Within r²SCAN+U, the (110) surface of Y3WO7 (space group C2221) (ending in half a plane of O over 2 O and Y and, on the other side, ending in half a plane of O over 3 O) is found to have a mean surface energy of 1.15 J/m², a filled surface states above valence top of 0.15 eV and a mean tensile surface stress averaged over directions of 1.6 N/m.
The (100) surface plane of ordered Hf0.75Ti0.25Si (space group Pm) (HfSi termination above HfSi and TiSi and, on the other side, Hf termination above Si) was studied in r²SCAN, where its mean surface energy equals 2.00 J/m² and its mean tensile surface stress averaged over directions equals 1.3 N/m.
The (101) surface plane of LaMnIrSi2 (space group I-4m2) (Mn termination above Si and, on the other side, La termination above Ir) was studied in r²SCAN, where its mean surface energy equals 1.61 J/m² and its mean tensile surface stress averaged over directions equals 1.0 N/m.
Within r²SCAN, the (001) surface plane of Y6Mg5Zn (space group Cmmm) (3 Y termination above Mg2Zn and, on the other side, 3 Mg termination above 3 Y) is found to have a mean surface energy of 1.02 J/m² and a mean tensile surface stress averaged over directions of 1.5 N/m.
Within r²SCAN, the (103) surface plane of LaMgPdGe2 (space group I-4m2) (a half layer of Mg termination above Ge and, on the other side, a half layer of Mg termination above Pd) is found to have a mean surface energy of 1.12 J/m² and a mean tensile surface stress averaged over directions of 1.2 N/m.
The (111) surface plane of half-Heusler DyNiBi (Bi termination above Ni and, on the other side, Dy termination above Ni) was studied in r²SCAN, where its mean surface energy equals 1.50 J/m² and its mean tensile surface stress averaged over directions equals 1.4 N/m.
Within r²SCAN, the (110) surface plane of Ba4Y2Cu5FeO14 (space group Cmmm) (a half layer of Ba termination above CuO and O and, on the other side, a half layer of Ba termination above O, O and YFe) is found to have a mean surface energy of 1.09 J/m² and a mean tensile surface stress averaged over directions of 1.4 N/m.
Within r²SCAN, the (001) surface of FeZn13 (space group C2/m) (ending in half a plane of Zn over Zn and Zn and, on the other side, ending in half a plane of Zn over 2 Zn) is found to have a mean surface energy of 1.05 J/m² and a mean tensile surface stress averaged over directions of 1.0 N/m.
The (111) surface of antiperovskite Ti3InC (space group Pm-3m) (ending in C over Ti3In and, on the other side, ending in Ti3In over C) was studied in r²SCAN, where its mean surface energy equals 2.43 J/m² and its mean tensile surface stress averaged over directions equals 1.2 N/m.
The (001) surface plane of ordered CoGa0.5Al0.5 (space group P4/mmm) (GaAl termination above 2 Co and, on the other side, 2 Co termination above GaAl) was studied in r²SCAN, where its mean surface energy equals 2.56 J/m² and its mean tensile surface stress averaged over directions equals 2.9 N/m.
Within r²SCAN, the (01-11) surface plane of Sr3Al3Ge2SbO14 (space group P321) (O termination above Sr and, on the other side, O termination above Al) is found to have a mean surface energy of 1.54 J/m² and a mean tensile surface stress averaged over directions of 0.6 N/m.
Within r²SCAN, the (100) surface plane of Zr2CuSb3 (space group P-4m2) (ZrCuSb termination above ZrSb2 and, on the other side, ZrSb2 termination above ZrCuSb) is found to have a mean surface energy of 1.32 J/m² and a mean tensile surface stress averaged over directions of 0.1 N/m.
The (11-1) surface of Mg2Sn2AsP3 (space group C2) (ending in MgSnAsP over MgSnP2 and, on the other side, ending in MgSnP2 over MgSnAsP) was studied in r²SCAN+rVV10, where its mean surface energy equals 0.88 J/m², its empty surface states below conduction bottom equals 0.46 eV and its mean tensile surface stress averaged over directions equals 0.5 N/m.
Within r²SCAN, the (100) surface plane of ordered Mg0.75Zn0.25O (space group Pm-3m) (MgZnO2 termination above Mg2O2 and, on the other side, Mg2O2 termination above MgZnO2) is found to have a mean surface energy of 1.02 J/m², a filled surface states above valence top of 0.19 eV, an empty surface states below conduction bottom of 0.59 eV and a mean tensile surface stress averaged over directions of 3.7 N/m.
Within r²SCAN, the (100) surface plane of Fe3Pt (space group Fm-3m) (FePt termination above 2 Fe and, on the other side, 2 Fe termination above FePt) is found to have a mean surface energy of 2.53 J/m² and a mean tensile surface stress averaged over directions of 1.9 N/m.
The (10-11) surface plane of CaCu5-type YFe5 (a half layer of Fe termination above Fe and Fe and, on the other side, a half layer of Fe termination above YFe2) was studied in r²SCAN, where its mean surface energy equals 2.03 J/m² and its mean tensile surface stress averaged over directions equals 1.3 N/m.
Within r²SCAN, the (0001) surface plane of Y4MgAg2Zn (space group R-3m) (Y termination above Zn and, on the other side, Ag termination above Y) is found to have a mean surface energy of 1.12 J/m² and a mean tensile surface stress averaged over directions of 0.5 N/m.
Within r²SCAN, the (10-11) surface plane of BaZnGe (space group P63/mmc) (Ba termination above Zn and, on the other side, Zn termination above Ge) is found to have a mean surface energy of 0.80 J/m² and a mean tensile surface stress averaged over directions of 0.3 N/m.
The (101) surface plane of Zr5Si2Te (space group I4/mcm) (Zr termination above Te and, on the other side, Si termination above Zr) was studied in r²SCAN, where its mean surface energy equals 1.95 J/m² and its mean tensile surface stress averaged over directions equals 1.6 N/m.
The (103) surface plane of Ag4Cu3F10 (space group I4/mmm) (Ag termination above F and, on the other side, F termination above Ag, F and CuF) was studied in r²SCAN, where its mean surface energy equals 0.48 J/m² and its mean tensile surface stress averaged over directions equals 0.8 N/m.
The (001) surface plane of Ti8ON4 (space group P-4m2) (Ti2N termination above Ti and, on the other side, Ti termination above O) was studied in r²SCAN, where its mean surface energy equals 1.77 J/m² and its mean tensile surface stress averaged over directions equals 2.8 N/m.
The (011) surface plane of Y8Si11 (space group Imm2) (Y termination above Si and, on the other side, YSi termination above Si) was studied in r²SCAN, where its mean surface energy equals 1.17 J/m² and its mean tensile surface stress averaged over directions equals 1.3 N/m.
Within r²SCAN, the (110) surface plane of ScTiFe4 (space group F-43m) (a half layer of Fe termination above ScTiFe2) is found to have a mean surface energy of 2.44 J/m² and a mean tensile surface stress averaged over directions of 1.2 N/m.
Within r²SCAN, the (001) surface of Sr2CuRuO6 (space group I4/m) (ending in O over 2 Sr and, on the other side, ending in CuRuO4 over O) is found to have a mean surface energy of 1.02 J/m² and a mean tensile surface stress averaged over directions of 0.3 N/m.
Within r²SCAN, the (110) surface plane of ScV2Ga4 (space group I4/mmm) (ScGa2 termination above Ga and, on the other side, Ga termination above 2 V) is found to have a mean surface energy of 1.61 J/m² and a mean tensile surface stress averaged over directions of 2.0 N/m.
Within r²SCAN, the (001) surface plane of YPd5Al2 (space group I4/mmm) (2 Pd termination above Al and, on the other side, YPd termination above 2 Pd) is found to have a mean surface energy of 1.62 J/m² and a mean tensile surface stress averaged over directions of 1.4 N/m.
The (101) surface of SrPdGe2Si (space group I4mm) (ending in Ge over Pd and, on the other side, ending in Sr over Ge) was studied in r²SCAN, where its mean surface energy equals 0.96 J/m² and its mean tensile surface stress averaged over directions equals 1.2 N/m.
Within r²SCAN+U, the (10-11) surface plane of Bi2CoAlO6 (space group R3) (a half layer of O termination above Bi, O, O and Al and, on the other side, a half layer of O termination above Co, O and O) is found to have a mean surface energy of 1.50 J/m² and a mean tensile surface stress averaged over directions of -0.9 N/m.
Within r²SCAN, the (11-23) surface plane of CaMg3(CO3)4 (space group R32) (a half layer of O termination above a half layer of C, Ca, a half layer of O, O, O, a half layer of Mg, C, 2 O, 2 O (out of 3 O) and Mg and, on the other side, O (out of 3 O) termination above a half layer of Mg, C, 2 O, a half layer of O, O, a half layer of C, Mg, 3 O, a half layer of O and C) is found to have a mean surface energy of 0.74 J/m², a filled surface states above valence top of 0.64 eV and a mean tensile surface stress averaged over directions of 0.7 N/m.
Within r²SCAN, the (010) surface of Mn3Fe3Ga2 (space group Pmmm) (ending in MnFeGa2 over Mn2Fe2 and, on the other side, ending in Mn2Fe2 over MnFeGa2) is found to have a mean surface energy of 1.89 J/m² and a mean tensile surface stress averaged over directions of 1.4 N/m.
The (110) surface of Ba7SrPd3 (space group Cm) (ending in Pd over BaSr and, on the other side, ending in 2 Ba over 2 Ba and 2 Pd) was studied in r²SCAN+rVV10, where its mean surface energy equals 0.48 J/m² and its mean tensile surface stress averaged over directions equals 0.0 N/m.
The (111) surface plane of Sr2Pt2Ge (space group Fdd2) (Sr termination above Ge and, on the other side, SrPt termination above Sr) was studied in r²SCAN, where its mean surface energy equals 0.78 J/m² and its mean tensile surface stress averaged over directions equals 1.5 N/m.